With DFT-r2SCAN, we obtain for monoclinic Ca₃Mg₂Ge₄ (C2/m, monoclinic) a calculated band gap E_g of 0.00 eV. With WC, we obtain for rhombohedral Sr₄N₂BrI (R3̄m, rhombohedral) a calculated band gap E_g of 1.74 eV. Calculations on β′-TaRu (at 4 GPa) with BLYP yield a calculated band gap E_g of 0.00 eV. With rSCAN, we obtain for tetragonal HfTaGe (I4/mmm, tetragonal) a calculated band gap E_g of 0.00 eV. Calculations on stillwellite-type SrBPO5 (P3221) with DFT-r2SCAN yield a calculated band gap E_g of 6.30 eV. Calculations on triclinic C₆H₂B₂Cl₂Se₄ (P1̄, triclinic) (at 2 GPa) with HSE06+D3 yield a calculated band gap E_g of 3.73 eV. Calculations on orthorhombic iodotrifluoromethane (Cmc2₁, orthorhombic) (+0.75% biaxial strain in the (010) plane) with TASK yield a calculated band gap E_g of 4.56 eV. Calculations on monoclinic SbSe₂ (C2/m, monoclinic) (+2% biaxial strain in the (001) plane) with r2SCAN+D3(BJ) yield a calculated band gap E_g of 0.94 eV. With MS2, we obtain for MgGa2SnO6 (P-3m1) a calculated band gap E_g of 0.91 eV. Calculations on Pt2Cu3Al5 (P4/mmm) (+1.2% uniaxial strain along [110]) with DFT-r2SCAN yield a calculated band gap E_g of 0.00 eV. Calculations on rhombohedral MnTiCl₆ (R3̄, rhombohedral) with DFT-PBEsol yield a calculated band gap E_g of 0.77 eV. With PBEsol+DMFT, we obtain for rhombohedral Ca₂FeRh₃ (R3̄m, rhombohedral) (remark: not the ground state) a calculated band gap E_g of 0.00 eV. Calculations on monoclinic Ag₂ZnSiO₄ (Pc, monoclinic) (-1.6% biaxial strain in the (001) plane) with DFT-HSE06 yield a calculated band gap E_g of 2.22 eV. Calculations on rhombohedral GaSb₄P₂As₃ (R3m, rhombohedral) with DFT-HSE06 yield a calculated band gap E_g of 0.00 eV. With PBEsol0, we obtain for tetragonal PbSrHf₂O₆ (P4/mmm, tetragonal) (at 6 GPa) a calculated band gap E_g of 5.28 eV. With DFT-HSE06, we obtain for AgC2N3 (Cmcm) (+2% uniaxial strain along [001], other dimensions held) a calculated band gap E_g of 4.04 eV. Calculations on orthorhombic LuAuSnS₃ (Cmcm, orthorhombic) with vdW-DF2 yield a calculated band gap E_g of 0.93 eV. With r2SCAN0, we obtain for orthorhombic carbon dioxide (Pbcn, orthorhombic) a calculated band gap E_g of 9.48 eV. With GAM, we obtain for HgZn3S4 (R3m) a calculated band gap E_g of 1.13 eV. Calculations on orthorhombic CuBiO₂ (Pma2, orthorhombic) (at 10 GPa) with rev-vdW-DF2 (remark: doubtful: the gap is so narrow that the bands may be crossed or inverted) yield a calculated band gap E_g of 0.06 eV. Calculations on orthorhombic PbCd₃Se₃Te (Pmm2, orthorhombic) with DFT-HSE06 yield a calculated band gap E_g of 2.01 eV. Calculations on orthorhombic TaCoNi (Cmcm, orthorhombic) with HISS yield a calculated band gap E_g of 0.00 eV. With DFT (LDA), we obtain for tetragonal Sc₂Cu₉Ga (P4/mmm, tetragonal) a calculated band gap E_g of 0.00 eV. Calculations on C8H16N2O8S2 (P-1) (at 3 GPa) with HSE06+D3 yield a calculated band gap E_g of 4.47 eV.